DFT results

| compound | space group | theory | result |
|---|---|---|---|
| Cs2RbNpF8 | I-4m2, no. 119 | r2SCAN | formation energy -3.38 eV per atom |
| Na2HgGaF8 | Cmmm, no. 65 | r2SCAN | distance to the next valence band of its spin 0.00 eV |
| La2CoIr4P3 | P-4m2 | r2SCAN | shear modulus 87.5 GPa; Young's modulus 227 GPa; Poisson ratio 0.30; density 11.7 g/cm³; hydrostatic bulk modulus 187 GPa; universal anisotropy index 0.07 |
| FrAgF4 | Immm, no. 71 | r2SCAN | mean electron effective mass 3.40 electron masses |
| Li2Rh3B2 | Pbam | r2SCAN | reflectance (450 nm) 42 %; reflectance (550 nm) 49 %; reflectance (633 nm) 49 %; reflectance (650 nm) 49 % |
| CuZr2Se4 | Fd-3m, no. 227 | HSE06 | calculated band gap 0.00 eV |
| K2Cu3(SeO3)4 | P-1, no. 2 | r2SCAN | nearest neighbours (Se–O) 1.65 Å; nearest neighbours (Cu–O) 1.92 Å; nearest neighbours (K–O) 2.74 Å |
| C14H13BrCl2N2O2PtS | P-1, no. 2 | r2SCAN+rVV10 | mean Bader charge (Br) -0.09 e; mean Bader charge (Cl) -0.52 e |